DFT results

crystal; space group; system; theory; result; experiment
V₃Al₂C; P4₁32, #213; (111) slab, top layer V₃C, then Al and, on the other side, top layer Al, then 3 Al; r2SCAN meta-GGA; "average surface formation energy 2.62 J m⁻²; mean surface stress (fxx + fyy)/2 (tension positive) 2.4 N/m"; -
CrGa; R3̄m, #166; (101̄1) slab, top layer Cr₂Ga, then 3 Cr and, on the other side, top layer Cr, then 2 Ga; r2SCAN meta-GGA; "average surface formation energy 1.33 J m⁻²; mean surface stress (fxx + fyy)/2 (tension positive) 1.1 N/m"; -
La3CuSnS7; P63; (0001) surface, ending in half a plane of S over S and, on the other side, ending in half a plane of S over Cu; r2SCAN meta-GGA; "average surface formation energy 0.67 J m⁻²; mean surface stress (fxx + fyy)/2 (tension positive) 0.6 N/m"; -
Sr₂PtCuP₂; P6̄m2, #187; (101̄1) slab, top layer Sr, then Pt and, on the other side, top layer Cu, then P; r2SCAN meta-GGA; "average surface formation energy 0.97 J m⁻²; mean surface stress (fxx + fyy)/2 (tension positive) 0.3 N/m"; -
Ba₄Mn₃ScO₁₂; R3̄m, #166; (011̄2) slab, top layer Ba, then 2 O and, on the other side, top layer BaO, then BaO; r2SCAN meta-GGA; "average surface formation energy 0.96 J m⁻²; mean surface stress (fxx + fyy)/2 (tension positive) 1.0 N/m"; -
Y₅Rh₄Ir; P4/mmm, #123; (001) slab, top layer Y, then Ir and, on the other side, top layer Rh, then Y, Rh, Y, Rh, Y and Rh; r2SCAN meta-GGA; "average surface formation energy 1.88 J m⁻²; mean surface stress (fxx + fyy)/2 (tension positive) -0.7 N/m"; -
hexagonal Mn₃Sn; P6₃/mmc, #194; (0001) slab, top layer Mn₃Sn, then Mn₃Sn; r2SCAN meta-GGA; "average surface formation energy 1.03 J m⁻²; mean surface stress (fxx + fyy)/2 (tension positive) 1.6 N/m"; -
Bi₁₄Mo₅O₃₆; C2, #5; (100) slab, top layer O, then Bi, O and MoO₂ and, on the other side, top layer O, then Bi; r2SCAN meta-GGA; "average surface formation energy 0.40 J m⁻²; mean surface stress (fxx + fyy)/2 (tension positive) -0.6 N/m"; -
Zr8N5; P-4m2; (001) surface, ending in Zr over 2 N and, on the other side, ending in ZrN over Zr; r2SCAN meta-GGA; "average surface formation energy 1.66 J m⁻²; mean surface stress (fxx + fyy)/2 (tension positive) 4.5 N/m"; -
ordered Hf₁.₅Ti₀.₅N; Amm2, #38; (011) slab, top layer a half-occupied layer of N, then Hf and, on the other side, top layer a half-occupied layer of N, then Hf, Hf, N and Ti; r2SCAN meta-GGA; "average surface formation energy 2.57 J m⁻²; mean surface stress (fxx + fyy)/2 (tension positive) 0.9 N/m"; -
BiTi₈O₇; Cmmm, #65; (010) slab, top layer BiTi₂O, then 2 O and, on the other side, top layer 2 O, then 2 Ti; r2SCAN meta-GGA; "average surface formation energy 0.86 J m⁻²; mean surface stress (fxx + fyy)/2 (tension positive) 1.3 N/m"; -
C₂₄H₂₄Cl₆Cu₂N₄O₈; P1̄, #2; (001) slab, top layer H (out of CuO₂H₃), then C, N, H (out of CH), CCl, a half-occupied layer of H and N and, on the other side, top layer a half-occupied layer of H, then H, C (out of CH), OH, C, CuO₂H₂ (out of CuO₂H₃) and O; r²SCAN+rVV10; "average surface formation energy 0.22 J m⁻²; mean surface stress (fxx + fyy)/2 (tension positive) 0.0 N/m"; -
C₁₄H₁₄MnN₁₀; P2₁/c, #14; (100) slab, top layer N, then N, N (out of HN) and Mn and, on the other side, top layer H (out of HN), then C, N, H, C, C, H, H, C, C, H, C, C, H, H, N, N, H, H, C, C, H, C, C, H, H, C, C, H, N, C, N, N, HN and Mn; r²SCAN+rVV10; "average surface formation energy 0.29 J m⁻²; offset of occupied surface levels above the VB edge 0.39 eV; mean surface stress (fxx + fyy)/2 (tension positive) 0.3 N/m"; -
Cu2ZnSnTeSe3; Cm; (110) surface, ending in half a plane of Te over Zn and, on the other side, ending in half a plane of Te over Cu; r²SCAN+rVV10; "average surface formation energy 0.70 J m⁻²; mean surface stress (fxx + fyy)/2 (tension positive) 0.4 N/m"; -
La₈GeSe₃S₄; R3̄m, #166; (101̄1) slab, top layer 4 La, then GeSeS₂ and, on the other side, top layer Se₂S₂, then 4 La; r²SCAN+rVV10; "average surface formation energy 1.47 J m⁻²; mean surface stress (fxx + fyy)/2 (tension positive) -0.4 N/m"; -
33R-carborundum; -; (101̄1) slab, top layer SiC, then SiC and SiC; r2SCAN meta-GGA; "average surface formation energy 3.56 J m⁻²; mean surface stress (fxx + fyy)/2 (tension positive) -0.6 N/m"; SiC (hexagonal, P63mc): mean surface energy 3 J/m²
V₃Sn; Pm3̄n, #223; (100) slab, top layer V, then V₂Sn and, on the other side, top layer V₂Sn, then V; r2SCAN meta-GGA; "average surface formation energy 1.95 J m⁻²; mean surface stress (fxx + fyy)/2 (tension positive) 1.3 N/m"; -
Ca₃AgAl₃Ge₂; P6̄2m, #189; (0001) slab, top layer Ca₃Ag, then Al₃Ge₂ and, on the other side, top layer Al₃Ge₂, then Ca₃Ag; r2SCAN meta-GGA; "average surface formation energy 1.43 J m⁻²; mean surface stress (fxx + fyy)/2 (tension positive) 1.0 N/m"; -
InAl3P4; P-43m; (210) surface, ending in In (out of InAl) over P, half a plane of Al and P and, on the other side, ending in half a plane of Al over P, Al (out of InAl) and P; r2SCAN meta-GGA; "average surface formation energy 1.16 J m⁻²; offset of occupied surface levels above the VB edge 0.13 eV; unoccupied surface-state depth (Ec − Ess) 0.41 eV; mean surface stress (fxx + fyy)/2 (tension positive) 0.1 N/m"; -
Hf₃Mn₂Ga₆; Pmmn, #59; (011) slab, top layer 2 Mn, then Ga and HfGa and, on the other side, top layer Ga, then Ga and Hf; r2SCAN meta-GGA; "average surface formation energy 1.53 J m⁻²; mean surface stress (fxx + fyy)/2 (tension positive) 1.8 N/m"; -
Ag₂Al₂TeS₃; C2, #5; (201̄) slab, top layer S, then Al and, on the other side, top layer Ag, then S; r2SCAN meta-GGA; "average surface formation energy 0.44 J m⁻²; mean surface stress (fxx + fyy)/2 (tension positive) -0.3 N/m"; -
Ho5Sb3; P63/mcm; (10-11) surface, ending in Sb over Ho and, on the other side, ending in 2 Ho over Sb; r²SCAN+rVV10; "average surface formation energy 1.28 J m⁻²; mean surface stress (fxx + fyy)/2 (tension positive) 1.3 N/m"; -
Mn₃Pd₅; Cmmm, #65; (001) slab, top layer Mn₂Pd₂, then MnPd₃ and, on the other side, top layer MnPd₃, then Mn₂Pd₂; r2SCAN meta-GGA; "average surface formation energy 1.69 J m⁻²; mean surface stress (fxx + fyy)/2 (tension positive) 1.5 N/m"; -
stannite Cu₂HgSnSe₄; -; (110) slab, top layer HgSnSe₂, then Cu₂Se₂ and, on the other side, top layer Cu₂Se₂, then HgSnSe₂; r2SCAN meta-GGA; "average surface formation energy 0.39 J m⁻²; mean surface stress (fxx + fyy)/2 (tension positive) 0.6 N/m"; -